Simulation summary

r2SCAN with semicore states predicts that a Zn atom (bonded to 5 O at 1.93 to 2.47 Å) in non-crystalline Ga-Zn oxide of metal composition Ga:Zn = 5:1 (defect-free, quenched sample 1) (remark: such values missed their lab check; a learned potential made the glass) has a ⁶⁷Zn C_Q of 18.7 MHz. r2SCAN+rVV10 predicts that a neutral Sn atom on Ga's site in GaN(0001)-(2×2)-Ga_ad, clean surface (1.05 nm² cell) (remark: this method missed its lab check; includes a rearrangement of the surface; the polar slab has an unscreened field) has a segregation energy from the fifth atomic layer to an adatom's place (negative if favourable) of -3.11 eV. transition-state theory on r2SCAN+rVV10 (no better than guessing on published processes) gives the initial uptake of tetrakis(dimethylamido)hafnium after the inhibitor trimethoxy(propyl)silane (100 Pa; a full layer wherever it stays) on clean W(110) versus NH2-terminated AlN(0001) with one quarter of the top Al atoms carrying NH3 instead (precursor at 10 Pa) (remark: this method missed its lab check on sticking probabilities; first steps on ideal surfaces, not a film's selectivity; this approach missed its lab check on selectivity) a log10 of the uptake selectivity for W(110) over AlN (ratio of rates) at 150 °C of -7.4. rev-vdW-DF2 gives decomposition of adsorbed CCC to adsorbed C2 and adsorbed atomic carbon on Al-terminated Al3Ti(110) (remark: this method missed its lab check; the surface itself rearranges; the barrier may be too low, as DFT didn't follow the whole path) an activation energy from the adsorbed reactant of 2.37 eV. r2SCAN-D4//ωB97X-D3(BJ) gives the homogeneous gas reaction in which Si(CH3)4 and Zn(C2H5)2 swap ligands to yield Si(CH2CH3)(CH3)3 and Zn(C2H5)(CH3) (remark: not checked against measurements) an enthalpic barrier at 298 K from infinitely separated reactants along the singlet reaction path of 194.6 kJ mol⁻¹. r2SCAN+rVV10 gives one He atom in TiO2 with an amorphous structure (at one cell's bottleneck, in a ring of 5 Ti and 5 O atoms, centred 1.63 Å from the nearest atom of the undisturbed glass, closest contact He to O 2.17 Å, at the transition state) (remark: a learned potential made the glass; bonds of the glass change) a largest harmonic wavenumber of the guest species with the host immobilized of 610 1/cm and a 2nd highest harmonic frequency from the guest-only partial Hessian of 360 1/cm. DD-PBE0 on HSE06 geometries gives a vacancy of Ga next to interstitial H in wurtzite GaN [P63mc] (charge +1, spin 3/2, about Cs symmetry, nucleus: Ga with 4 N at 1.93 to 1.95 Å, 1.94 Å from the atom with the most spin) (remark: a state with opposed spins is lower; the ground state is unsure; the isotropic part lacks core polarization) a ⁶⁹Ga isotropic hyperfine coupling of -31.9 MHz and a b(⁶⁹Ga) (axial hf term, A∥ = a + 2b) of -0.29 MHz. ωB97M-V/SMD//B3LYP-D4 with no outer waters gives the reaction of [Pb(H2O)6]²⁺ with C3H3N2⁻ in water to give [Pb(C3H4N2)(OH)(H2O)2]⁺ and 3 H2O (ligand, in any protonation state: pyrazole) (remark: this method missed its lab check; the method's mean absolute error on like measurements is 8.1 log units) a log₁₀ K_bind (25 °C) of 15.2 and a ΔrG° at 25 °C of -86.8 kJ mol⁻¹. ωB97M-V/SMD//B3LYP-D4 gives the oxidation of the Ge–Ge bond in the germanium cluster model GeHF2–GeH3 by HO2⁻ in aqueous solution (3 further explicit waters, etchant at 1 mol/L, multistep oxidation) (remark: this method missed its lab check; no saddle was found, so a constrained structure stands in for it; in ωB97M-V/SMD it lies below a neighboring minimum, so is no barrier from that side) a relative Gibbs energy of TS1 (Ge-O formation, 25 °C, separated reactants taken as zero) of 18.7 kJ mol⁻¹. r2SCAN ΔSCF on r2SCAN+rVV10 geometries predicts that a C atom (bonded to H and 2 C; one of 3 alike) of intact adsorbed pyridine on clean Cu(111) surface (coverage 1.14 per nm²) (remark: not checked against measurements; a charge-transfer final state, so the main line may lie higher) has a core-level C 1s binding-energy shift (relative to C bonded to H and 2 C in gaseous pyridine, 1.39 and 1.39 Å from its heavy neighbours, after adding the adsorbate-free surface's work function) of -0.80 eV and a final-state (screening) part of the C 1s shift (relative to C bonded to H and 2 C in gaseous pyridine, 1.39 and 1.39 Å from its heavy neighbours, after adding the adsorbate-free surface's work function) of -2.45 eV. CCSD(T)//ωB97X-D3(BJ) gives the NH3⁺ + BH3 + 2e⁻ fragmentation channel of gas-phase BH3(NH3) under electron impact (remark: not checked against measurements) a 0 K thermochemical threshold energy of 11.27 eV. DFT-r2SCAN gives the asymmetric 33.6° grain boundary (-2 -13 5)/(-3 -3 2) (Σ33) in CsCl-type NiAl an areal excess volume of 0.32 Å, a minimum Al-Al distance of 2.47 Å, a closest Al-Ni approach of 2.33 Å and a minimum Ni-Ni distance of 2.37 Å.